r2SCAN meta-GGA predicts that the Ti-Ni-Ga compound Ti4Ni5Ga [P4/mmm] has a volume of 13.1 Å3/atom. HSE12s predicts that the palladium tin arsenide Pd5SnAs2 [Immm] has a computed band gap Eg of 0.00 eV. PET-MAD-S 1.6 (machine-learned potential) gives the potassium gold tin silicide K4Au4SnSi [C2] (remark: without LO-TO splitting) a maximum zone-center phonon frequency (no LO-TO splitting) of 283 cm-1. DFT (PBEsol) predicts that the Zr-Ir-Al compound ZrIr6Al [P4/mmm] (ε_[001] = +1%, uniaxial) has a density of states within about 0.2 eV of the Fermi energy of 0.862 states/eV per atom, a strain energy Es of 1.114 meV atom⁻¹ and a σ_uniaxial (tensile > 0) of 2.095 GPa. HISS gives an atomically thin sheet of lanthanum iodide LaI3 a computed band gap Eg of 3.31 eV. r2SCAN meta-GGA gives ordered Sc2Te0.75Se0.25 [Amm2] a density of states within about 0.4 eV of the Fermi energy of 0.821 states/eV per atom. r2SCAN meta-GGA gives GeO2 [Pnma] a D_calc of 5.721 g/cm3, an average nearest-neighbor distance ⟨dNN⟩ of 1.879 angstrom, a lattice parameter a of 9.204 angstrom, a unit-cell edge length b of 2.874 angstrom, a c-axis lattice parameter of 4.592 angstrom and a Ge-site bond length averaged over the 7 nearest neighbours of 2.040 angstrom. In the lab, GeO2 (phase not stated) shows a density of 4.25 g/cm³. optB88-vdW predicts that hexaiodobenzene (C6I6) has an average electron effective mass of 0.68 m₀.